First-principles data

We ran PBE+U on Mn$_3$AlB$_6$O$_{15}$ [R3, #146] and found that its net moment is 0.48 μB per atom.